| Formula | Case | Theory | Remark | Result |
|---|---|---|---|---|
| copper cluster (n = 3) on a bare TaN(100) substrate in the distorted cubic phase | lowest-energy 3D or upright configuration | DFT (PBEsol) | a soft, vacancy-free slab, unlike the real crystal | shortest Cu-Cu distance within the cluster 2.27 Å; shortest distance to a surface N atom 1.88 Å; net Bader charge on the cluster -0.09 e; net Hirshfeld spin moment on the cluster 0.0 μB; adhesion energy against the free cluster frozen in this shape (positive if bound) 4.38 eV |
| 2-atom Cu cluster on bare hexagonal La2O3(0001) | lowest-energy 3D or upright configuration | r2SCAN+rVV10 | - | shortest Cu-Cu distance within the cluster 2.20 Å; shortest distance to a surface O atom 1.85 Å; net Bader charge on the cluster -0.06 e; net Hirshfeld spin moment on the cluster 0.0 μB; adhesion energy against the free cluster frozen in this shape (positive if bound) 1.91 eV |
| a 3-atom Cu cluster on monolayer 1T-SnS2 | lowest flat-lying form | r2SCAN+rVV10 | - | shortest Cu-Cu distance within the cluster 2.31 Å; shortest distance to a surface S atom 2.16 Å; net Bader charge on the cluster 0.69 e; net Hirshfeld spin moment on the cluster 0.0 μB; adhesion energy against the free cluster frozen in this shape (positive if bound) 3.79 eV |
| Cu_3 on clean α-Al$_2$O$_3$(0001) | minimum-energy surface-parallel geometry | r2SCAN+rVV10 | the flat form isn't level | shortest Cu-Cu distance within the cluster 2.28 Å; shortest distance to a surface O atom 2.02 Å; net Bader charge on the cluster -0.02 e; net Hirshfeld spin moment on the cluster 0.6 μB; adhesion energy against the free cluster frozen in this shape (positive if bound) 3.38 eV |
| a 6-atom Cu cluster on Si(111), with one H on each top Si atom | lowest flat-lying form | r2SCAN+rVV10 | - | shortest Cu-Cu distance within the cluster 2.37 Å; shortest distance to a surface H atom 1.63 Å; net Bader charge on the cluster 0.06 e; net Hirshfeld spin moment on the cluster 0.0 μB; adhesion energy against the free cluster frozen in this shape (positive if bound) 4.20 eV |
| a 2-atom Cu cluster on graphene | lowest heaped or upright form | r2SCAN+rVV10 | - | shortest Cu-Cu distance within the cluster 2.19 Å; shortest distance to a surface C atom 2.11 Å; net Bader charge on the cluster 0.09 e; net Hirshfeld spin moment on the cluster 0.0 μB; adhesion energy against the free cluster frozen in this shape (positive if bound) 1.06 eV |
| 5-atom Cu cluster on bare Si0.5Ge0.5(100), with buckled dimers (p(2×2)) | lowest-energy 3D or upright configuration | r2SCAN+rVV10 | an atom lies within the surface | shortest Cu-Cu distance within the cluster 2.38 Å; shortest distance to a surface Si atom 2.35 Å; net Bader charge on the cluster 0.26 e; net Hirshfeld spin moment on the cluster 0.0 μB; adhesion energy against the free cluster frozen in this shape (positive if bound) 9.76 eV |
| a 5-atom Cu cluster on a free monolayer of MoS2, with one top S in 16 missing | lowest heaped or upright form | r2SCAN+rVV10 | - | shortest Cu-Cu distance within the cluster 2.32 Å; shortest distance to a surface S atom 2.18 Å; net Bader charge on the cluster 0.77 e; net Hirshfeld spin moment on the cluster 0.2 μB; adhesion energy against the free cluster frozen in this shape (positive if bound) 5.82 eV |
| 4-atom Cu cluster on α-cristobalite SiO$_2$(101) with 4.9 F per 100 Å² | minimum-energy surface-parallel geometry | r2SCAN+rVV10 | - | shortest Cu-Cu distance within the cluster 2.23 Å; shortest distance to a surface F atom 2.24 Å; net Bader charge on the cluster 0.12 e; net Hirshfeld spin moment on the cluster 0.0 μB; adhesion energy against the free cluster frozen in this shape (positive if bound) 0.81 eV |
| Cu_6 cluster on the clean wurtzite ZnO(10-10) surface | minimum-energy surface-parallel geometry | r2SCAN+rVV10 | - | shortest Cu-Cu distance within the cluster 2.33 Å; shortest distance to a surface O atom 1.91 Å; net Bader charge on the cluster 0.64 e; net Hirshfeld spin moment on the cluster 0.0 μB; adhesion energy against the free cluster frozen in this shape (positive if bound) 6.46 eV |
| a 2-atom Cu cluster on Cu(111) | lowest flat-lying form | r2SCAN+rVV10 | - | shortest Cu-Cu distance within the cluster 2.43 Å; shortest distance to a surface Cu atom 2.36 Å; net Bader charge on the cluster 0.05 e; net Hirshfeld spin moment on the cluster 0.0 μB; adhesion energy against the free cluster frozen in this shape (positive if bound) 4.55 eV |
| Cu5 cluster on Ti(0001) | lowest-energy 3D or upright configuration | DFT (PBEsol) | the program warned about an electronic state; the slab's magnetism may be an artefact | shortest Cu-Cu distance within the cluster 2.42 Å; shortest distance to a surface Ti atom 2.44 Å; net Hirshfeld spin moment on the cluster 0.0 μB; adhesion energy against the free cluster frozen in this shape (positive if bound) 10.34 eV |
| a 3-atom Cu cluster on monolayer WS2 | lowest heaped or upright form | r2SCAN+rVV10 | the program warned about an electronic state | shortest Cu-Cu distance within the cluster 2.29 Å; shortest distance to a surface S atom 2.23 Å; net Bader charge on the cluster 0.55 e; net Hirshfeld spin moment on the cluster 0.3 μB; adhesion energy against the free cluster frozen in this shape (positive if bound) 2.36 eV |
| Cu4 cluster on Al(111) | lowest-energy 3D or upright configuration | r2SCAN+rVV10 | - | shortest Cu-Cu distance within the cluster 2.37 Å; shortest distance to a surface Al atom 2.43 Å; net Hirshfeld spin moment on the cluster 0.0 μB; adhesion energy against the free cluster frozen in this shape (positive if bound) 7.45 eV |
| 4-atom Cu cluster on Ru(0001), with a full layer of H in fcc hollows | lowest-energy 3D or upright configuration | r2SCAN+rVV10 | - | shortest Cu-Cu distance within the cluster 2.36 Å; shortest distance to a surface H atom 1.86 Å; net Bader charge on the cluster 0.69 e; net Hirshfeld spin moment on the cluster 0.0 μB; adhesion energy against the free cluster frozen in this shape (positive if bound) 6.93 eV |
| a 5-atom Cu cluster on bare GaAs(110) | lowest heaped or upright form | r2SCAN+rVV10 | may include a change of the surface itself; an atom lies within the surface | shortest Cu-Cu distance within the cluster 2.42 Å; shortest distance to a surface Ga atom 2.37 Å; net Bader charge on the cluster 0.61 e; net Hirshfeld spin moment on the cluster 0.0 μB; adhesion energy against the free cluster frozen in this shape (positive if bound) 10.13 eV |
| a 5-atom Cu cluster on Ta(110) | lowest heaped or upright form | r2SCAN+rVV10 | - | shortest Cu-Cu distance within the cluster 2.35 Å; shortest distance to a surface Ta atom 2.55 Å; net Bader charge on the cluster -1.61 e; net Hirshfeld spin moment on the cluster 0.0 μB; adhesion energy against the free cluster frozen in this shape (positive if bound) 11.51 eV |
| Cu_6 on TiN(111) with the next N plane completely substituted by NH groups | lowest-energy 3D or upright configuration | r2SCAN+rVV10 | an idealized termination | shortest Cu-Cu distance within the cluster 2.33 Å; shortest distance to a surface N atom 2.01 Å; net Bader charge on the cluster 0.78 e; net Hirshfeld spin moment on the cluster 0.3 μB; adhesion energy against the free cluster frozen in this shape (positive if bound) 3.44 eV |
| Cu3 cluster on Pt(111) | lowest-energy 3D or upright configuration | r2SCAN+rVV10 | the program warned about an electronic state | shortest Cu-Cu distance within the cluster 2.30 Å; shortest distance to a surface Pt atom 2.50 Å; net Bader charge on the cluster 0.58 e; net Hirshfeld spin moment on the cluster 0.0 μB; adhesion energy against the free cluster frozen in this shape (positive if bound) 6.18 eV |
| a 5-atom Cu cluster on bare α-MoO3(010) | lowest heaped or upright form | r2SCAN+rVV10 | an atom lies within the surface | shortest Cu-Cu distance within the cluster 2.33 Å; shortest distance to a surface O atom 1.83 Å; net Bader charge on the cluster 2.32 e; net Hirshfeld spin moment on the cluster 0.0 μB; adhesion energy against the free cluster frozen in this shape (positive if bound) 6.28 eV |
| a 3-atom Cu cluster on bare tetragonal W2N(001), of the β-Mo2N type | lowest flat-lying form | DFT (PBEsol) | the surface is metastable, as it has a lower form | shortest Cu-Cu distance within the cluster 2.50 Å; shortest distance to a surface N atom 2.09 Å; net Bader charge on the cluster -0.54 e; net Hirshfeld spin moment on the cluster 0.0 μB; adhesion energy against the free cluster frozen in this shape (positive if bound) 8.04 eV |
| Cu_4 cluster on uncovered β-Si$_3$N$_4$(0001) | minimum-energy surface-parallel geometry | r2SCAN+rVV10 | the surface is metastable, as it has a lower form | shortest Cu-Cu distance within the cluster 2.37 Å; shortest distance to a surface N atom 1.89 Å; net Bader charge on the cluster 0.96 e; net Hirshfeld spin moment on the cluster 1.0 μB; adhesion energy against the free cluster frozen in this shape (positive if bound) 9.50 eV |
| Cu_6 supported on Ge(100)(2×1)-H, two H per dimer (one on each dimer atom) | lowest-energy 3D or upright configuration | r2SCAN+rVV10 | - | shortest Cu-Cu distance within the cluster 2.31 Å; shortest distance to a surface H atom 1.61 Å; net Bader charge on the cluster 0.33 e; net Hirshfeld spin moment on the cluster 0.0 μB; adhesion energy against the free cluster frozen in this shape (positive if bound) 5.18 eV |
| supported Cu_4 cluster on bare TaC(100) | minimum-energy surface-parallel geometry | r2SCAN+rVV10 | - | shortest Cu-Cu distance within the cluster 2.36 Å; shortest distance to a surface C atom 1.93 Å; net Bader charge on the cluster -0.14 e; net Hirshfeld spin moment on the cluster 0.0 μB; adhesion energy against the free cluster frozen in this shape (positive if bound) 7.76 eV |
| supported Cu_5 cluster on bare MgO(100) | lowest-energy 3D or upright configuration | r2SCAN+rVV10 | - | shortest Cu-Cu distance within the cluster 2.30 Å; shortest distance to a surface O atom 1.95 Å; net Bader charge on the cluster -0.35 e; net Hirshfeld spin moment on the cluster 0.8 μB; adhesion energy against the free cluster frozen in this shape (positive if bound) 3.65 eV |
| a 4-atom Cu cluster on W(110) | lowest heaped or upright form | r2SCAN+rVV10 | - | shortest Cu-Cu distance within the cluster 2.36 Å; shortest distance to a surface W atom 2.50 Å; net Bader charge on the cluster -0.65 e; net Hirshfeld spin moment on the cluster 0.0 μB; adhesion energy against the free cluster frozen in this shape (positive if bound) 9.46 eV |